Formula & Symmetry & System & Theory & Remark & Result \\
\hline
fluorite-type PtAl2 & No. 225 & Sb substituting for Pt (Sb_Pt), 1-in-16 replacement & r2SCAN & - & unit cell dimension a 5.938 angstrom; ⟨d_NN⟩ (dopant site, 8-fold coordination) 2.809 angstrom; ΔV_atom/V_atom 1.723 % \\
LaCrS3 & Pnma & - & PBEsol & - & largest atomic spin magnetic moment 2.722 μ_B \\
intermetallic Bi2Pd & No. 225 & neutral missing Pd atom (v_Pd), 24-atom simulation cell & r2SCAN & - & DOS near E_F (about ±0.4 eV) 0.394 states/eV per atom \\
intermetallic UIrSn & No. 189 & (10-10)-oriented surface, film thickness 12.6 Å & PBEsol & - & net magnetic moment μ 0.71 μ_B/atom \\
intermetallic CaY4Pt5 & No. 123 & (101)-oriented surface, film thickness 6.8 Å & PBEsol & - & E_surf 1.55 J/m^2 \\
MnSn4TeSe4 & No. 87 & - & PBEsol & - & net magnetic moment μ 0.50 μ_B/atom \\
intermetallic V3CrRu4 & No. 229 & - & SevenNet-l3i5 (machine-learned potential) & doubtful: the cell and its end members may not have kept one structure & energy of mixing ΔE_mix (reference states: VRu and CrRu, both in space group Pm-3m) -11.35 meV atom⁻¹ \\
vanadium zinc nitride (V2ZnN) & No. 194 & neutral N-on-Zn antisite defect (N_Zn), 32-atom supercell, referenced to the pure elements & r2SCAN & - & E_form 1.35 eV \\
Ta2FeIr2NiZn2 & No. 115 & neutral missing Ni atom (v_Ni), 32-atom simulation cell & PBEsol & - & average outward displacement of the defect's nearest neighbors -0.009 angstrom; maximum displacement of a host atom from its unrelaxed position 0.070 angstrom \\
intermetallic Ti2MoAu & No. 123 & (110)-oriented surface, film thickness 4.5 Å & r2SCAN & - & work function 4.22 eV \\
Ge3Si4C3 & No. 8 & neutral missing Si atom (v_Si) (next to 2 C), 30-atom simulation cell & r2SCAN & - & maximum displacement of a host atom from its unrelaxed position 1.941 angstrom \\
ordered In0.6Ga0.4As0.2Sb0.8 & No. 1 & Mg substituting for In (Mg_In) (next to 1 As and 3 Sb), 1-in-9 replacement & rMS-RPBEl & doubtful: it includes the strain energy of another functional's geometry & energy of substitution -0.07 eV \\